First-principles data

r²SCAN+rVV10 with HSE06 band edges gives substitutional promethium on the dysprosium site in DyPSe3S [P-1] (in the growth limit that most favours this defect) a formation energy E_f of the defect with charge 0 for a Fermi level at the top of the valence band of -0.04 eV, a formation energy E_f of the defect with charge -1 for a Fermi level at the top of the valence band of 2.38 eV and a formation energy E_f of the defect with charge -2 for a Fermi level at the top of the valence band of 5.08 eV.
r²SCAN with HSE06 band edges gives a selenium-on-sulfur antisite in CuAlSeS [I2_12_12_1] (in the growth limit that most favours this defect) a formation energy E_f of the defect with charge 0 for a Fermi level at the top of the valence band of -0.02 eV.
r²SCAN with HSE06 band edges predicts that Mg vacancy in Mg2Si [Fm-3m] (in the growth that favours it most) has a formation energy E_f of the defect with charge 0 for a Fermi level at the top of the valence band of 2.04 eV, a formation energy E_f of the defect with charge -1 for a Fermi level at the top of the valence band of 2.07 eV and a formation energy E_f of the defect with charge -2 for a Fermi level at the top of the valence band of 2.17 eV.
r²SCAN+rVV10 with HSE06 band edges gives substitutional nitrogen on the tellurium site in Cu2CdGeTe4 [I-42m] (in the growth limit that most favours this defect) a formation energy E_f of the defect with charge 0 for a Fermi level at the top of the valence band of 3.11 eV and a formation energy E_f of the defect with charge -1 for a Fermi level at the top of the valence band of 3.15 eV.
r²SCAN+rVV10 with HSE06 band edges gives substitutional beryllium on the boron site in BaB2Se4 [Cc] (under growth conditions most conducive to the defect, on the 4a site at (0.08, 0.48, 0.91)) (remark: further charges may be stable) a formation energy E_f of the defect with charge 0 for a Fermi level at the top of the valence band of 0.95 eV and a formation energy E_f of the defect with charge -1 for a Fermi level at the top of the valence band of 1.62 eV.
r²SCAN+rVV10 with HSE06 band edges gives C on Bi's site in SrMg2Bi2 [P-3m1] (in the growth that favours it most) a formation energy E_f of the defect with charge 0 for a Fermi level at the top of the valence band of 2.91 eV and a formation energy E_f of the defect with charge -1 for a Fermi level at the top of the valence band of 2.93 eV.
r²SCAN with HSE06 band edges predicts that N vacancy in La2NBr2F [Ibam] (in the growth that favours it most) (remark: further charges may be stable) has a formation energy E_f of the defect with charge +3 for a Fermi level at the top of the valence band of -6.99 eV, a formation energy E_f of the defect with charge +2 for a Fermi level at the top of the valence band of -5.56 eV and a formation energy E_f of the defect with charge +1 for a Fermi level at the top of the valence band of -3.08 eV.
r²SCAN with HSE06 band edges predicts that a native oxygen interstitial in Sr3Sc2O6 [I4/mmm] (in the growth limit that most favours this defect) (remark: further charges may be stable) has a formation energy E_f of the defect with charge 0 for a Fermi level at the top of the valence band of 0.92 eV and a formation energy E_f of the defect with charge -2 for a Fermi level at the top of the valence band of 3.41 eV.
r²SCAN with HSE06 band edges gives substitutional carbon on the boron site in CaMgB14 [Imma] (8h site at (0, 0.14, 0.38), under the most favorable growth conditions for the defect) a formation energy E_f of the defect with charge +1 for a Fermi level at the top of the valence band of 0.44 eV and a formation energy E_f of the defect with charge 0 for a Fermi level at the top of the valence band of 2.18 eV.
r²SCAN with HSE06 band edges gives substitutional aluminum on the magnesium site in tilasite (CaMg(AsO4)F) (in the growth limit that most favours this defect) a formation energy E_f of the defect with charge +1 for a Fermi level at the top of the valence band of -3.36 eV and a formation energy E_f of the defect with charge -1 for a Fermi level at the top of the valence band of 6.80 eV.
r²SCAN+rVV10 with HSE06 band edges gives B on Si's site in Tb2SiCl2 [P-3m1] (in the growth that favours it most) a formation energy E_f of the defect with charge 0 for a Fermi level at the top of the valence band of 1.26 eV and a formation energy E_f of the defect with charge -1 for a Fermi level at the top of the valence band of 1.29 eV.
r²SCAN+rVV10 with HSE06 band edges gives Zr on Pm's site in Cs3Pr2PmS6 [C2/m] (in the growth that favours it most) (remark: further charges may be stable) a formation energy E_f of the defect with charge +1 for a Fermi level at the top of the valence band of -1.96 eV, a formation energy E_f of the defect with charge 0 for a Fermi level at the top of the valence band of 0.68 eV and a formation energy E_f of the defect with charge -1 for a Fermi level at the top of the valence band of 4.10 eV.
r²SCAN+rVV10 with HSE06 band edges predicts that a cesium vacancy defect in Cs3Al2Sb3 [P2_1/m] (2e site, x = 0.35, y = 0.25, z = 0.94, in the growth limit that most favours the defect) has a formation energy E_f of the defect with charge 0 for a Fermi level at the top of the valence band of 1.03 eV and a formation energy E_f of the defect with charge -1 for a Fermi level at the top of the valence band of 1.11 eV.
r²SCAN with HSE06 band edges predicts that substitutional sulfur on the oxygen site in monazite-type bismuth orthophosphate [P2_1/c] (4e site, x = 0.18, y = 0.51, z = 0.24, in the growth limit that most favours the defect) (remark: further charges may be stable) has a formation energy E_f of the defect with charge +4 for a Fermi level at the top of the valence band of -4.37 eV, a formation energy E_f of the defect with charge +3 for a Fermi level at the top of the valence band of -2.51 eV, a formation energy E_f of the defect with charge +2 for a Fermi level at the top of the valence band of -1.70 eV, a formation energy E_f of the defect with charge +1 for a Fermi level at the top of the valence band of 0.02 eV, a formation energy E_f of the defect with charge 0 for a Fermi level at the top of the valence band of 1.42 eV and a formation energy E_f of the defect with charge -1 for a Fermi level at the top of the valence band of 6.61 eV.
r²SCAN with HSE06 band edges predicts that C on N's site in Li3AlN2 [Ia-3] (site 24d at 0.22 0 0.25, in the growth that favours it most) has a formation energy E_f of the defect with charge +2 for a Fermi level at the top of the valence band of 1.24 eV, a formation energy E_f of the defect with charge +1 for a Fermi level at the top of the valence band of 0.85 eV, a formation energy E_f of the defect with charge 0 for a Fermi level at the top of the valence band of 1.84 eV and a formation energy E_f of the defect with charge -1 for a Fermi level at the top of the valence band of 3.94 eV.
r²SCAN+rVV10 with HSE06 band edges gives the hydrogen interstitial in β-gallium monosulfide [P6_3/mmc] (in the growth limit that most favours this defect) a formation energy E_f of the defect with charge +1 for a Fermi level at the top of the valence band of 0.81 eV, a formation energy E_f of the defect with charge 0 for a Fermi level at the top of the valence band of 2.32 eV and a formation energy E_f of the defect with charge -1 for a Fermi level at the top of the valence band of 3.22 eV.
r²SCAN with HSE06 band edges gives the hydrogen interstitial in Li5TlO4 [P4_2/nmc] (in the growth limit that most favours this defect) (remark: further charges may be stable) a formation energy E_f of the defect with charge +1 for a Fermi level at the top of the valence band of -1.51 eV and a formation energy E_f of the defect with charge -1 for a Fermi level at the top of the valence band of 4.50 eV.
r²SCAN with HSE06 band edges predicts that an arsenic vacancy defect in GaAl3As4 [P-43m] (in the growth limit that most favours this defect) (remark: further charges may be stable) has a formation energy E_f of the defect with charge -3 for a Fermi level at the top of the valence band of 8.73 eV.
r²SCAN with HSE06 band edges predicts that a beryllium vacancy defect in HgBeSe2 [I-42d] (in the growth limit that most favours this defect) has a formation energy E_f of the defect with charge -2 for a Fermi level at the top of the valence band of 2.65 eV.
r²SCAN+rVV10 with HSE06 band edges gives a silver vacancy defect in AgCuCdGeSe4 [I-4] (in the growth limit that most favours this defect) a formation energy E_f of the defect with charge 0 for a Fermi level at the top of the valence band of 0.70 eV and a formation energy E_f of the defect with charge -1 for a Fermi level at the top of the valence band of 0.75 eV.
r²SCAN with HSE06 band edges predicts that F vacancy in RbSbBrF3 [P-1] (site 2i at 0.22 0.26 0.7, in the growth that favours it most) has a formation energy E_f of the defect with charge +1 for a Fermi level at the top of the valence band of -1.35 eV, a formation energy E_f of the defect with charge 0 for a Fermi level at the top of the valence band of 1.28 eV and a formation energy E_f of the defect with charge -1 for a Fermi level at the top of the valence band of 4.24 eV.
r²SCAN with HSE06 band edges predicts that substitutional nitrogen on the sulfur site in BaCu6Ge2S8 [Pbcm] (Wyckoff 4d, x = 0.42, y = 0.77, z = 0.25, most favourable chemical potentials for this defect) (remark: further charges may be stable) has a formation energy E_f of the defect with charge 0 for a Fermi level at the top of the valence band of 2.81 eV and a formation energy E_f of the defect with charge -1 for a Fermi level at the top of the valence band of 3.11 eV.
r²SCAN with HSE06 band edges gives Li on Cd's site in Ag2CdGeS4 [Pmn21] (in the growth that favours it most) a formation energy E_f of the defect with charge 0 for a Fermi level at the top of the valence band of 0.76 eV and a formation energy E_f of the defect with charge -1 for a Fermi level at the top of the valence band of 0.87 eV.
r²SCAN+rVV10 with HSE06 band edges gives Te on Se's site in Ag2Ga2Te3Se [C2] (in the growth that favours it most) a formation energy E_f of the defect with charge 0 for a Fermi level at the top of the valence band of -0.01 eV.
r²SCAN with HSE06 band edges gives Tb on In's site in Cu2InAlS4 [I-42m] (in the growth that favours it most) a formation energy E_f of the defect with charge 0 for a Fermi level at the top of the valence band of 0.81 eV.
r²SCAN+rVV10 with HSE06 band edges predicts that substitutional nitrogen on the selenium site in AgZnInSe3 [Cm] (under growth conditions most conducive to the defect, on the 2a site at (0.18, 0, 0.94)) has a formation energy E_f of the defect with charge 0 for a Fermi level at the top of the valence band of 3.15 eV and a formation energy E_f of the defect with charge -1 for a Fermi level at the top of the valence band of 3.26 eV.
r²SCAN+rVV10 with HSE06 band edges gives substitutional nitrogen on the tellurium site in AgAlTe2 (silver aluminum ditelluride) [I-42d] (in the growth limit that most favours this defect) a formation energy E_f of the defect with charge 0 for a Fermi level at the top of the valence band of 3.50 eV and a formation energy E_f of the defect with charge -1 for a Fermi level at the top of the valence band of 3.57 eV.
r²SCAN+rVV10 with HSE06 band edges gives substitutional magnesium on the gallium site in chalcopyrite-ordered Ga2SbAs (in the growth limit that most favours this defect) a formation energy E_f of the defect with charge 0 for a Fermi level at the top of the valence band of 0.96 eV and a formation energy E_f of the defect with charge -1 for a Fermi level at the top of the valence band of 0.98 eV.
r²SCAN with HSE06 band edges gives a native chlorine interstitial in Sm(SeO3)Cl [Pnma] (chemical potentials set by the host's decomposition products) (remark: further charges may be stable) a formation energy E_f of the defect with charge +2 for a Fermi level at the top of the valence band of 1.08 eV, a formation energy E_f of the defect with charge +1 for a Fermi level at the top of the valence band of 0.68 eV, a formation energy E_f of the defect with charge 0 for a Fermi level at the top of the valence band of 2.33 eV and a formation energy E_f of the defect with charge -1 for a Fermi level at the top of the valence band of 3.98 eV.
r²SCAN+rVV10 with HSE06 band edges gives substitutional vanadium on the dysprosium site in Cs3Tb2DyS6 [C2/m] (in the growth limit that most favours this defect) a formation energy E_f of the defect with charge +2 for a Fermi level at the top of the valence band of -0.08 eV, a formation energy E_f of the defect with charge +1 for a Fermi level at the top of the valence band of 0.24 eV, a formation energy E_f of the defect with charge 0 for a Fermi level at the top of the valence band of 1.10 eV and a formation energy E_f of the defect with charge -1 for a Fermi level at the top of the valence band of 3.07 eV.
r²SCAN with HSE06 band edges predicts that an oxygen vacancy defect in YMo2SbO9 [C2/c] (at (0.08, 0.01, 0.9), Wyckoff 8f, defect E_form minimized over allowed chemical potentials) has a formation energy E_f of the defect with charge +2 for a Fermi level at the top of the valence band of -3.08 eV, a formation energy E_f of the defect with charge +1 for a Fermi level at the top of the valence band of -0.77 eV, a formation energy E_f of the defect with charge 0 for a Fermi level at the top of the valence band of 2.76 eV, a formation energy E_f of the defect with charge -1 for a Fermi level at the top of the valence band of 6.46 eV and a formation energy E_f of the defect with charge -2 for a Fermi level at the top of the valence band of 11.63 eV.
r²SCAN with HSE06 band edges gives substitutional neodymium on the scandium site in Sc2TeO6 (scandium tellurate) [P4_2/mnm] (in the growth limit that most favours this defect) a formation energy E_f of the defect with charge +1 for a Fermi level at the top of the valence band of 1.04 eV, a formation energy E_f of the defect with charge 0 for a Fermi level at the top of the valence band of 1.50 eV, a formation energy E_f of the defect with charge -1 for a Fermi level at the top of the valence band of 5.33 eV and a formation energy E_f of the defect with charge -2 for a Fermi level at the top of the valence band of 8.51 eV.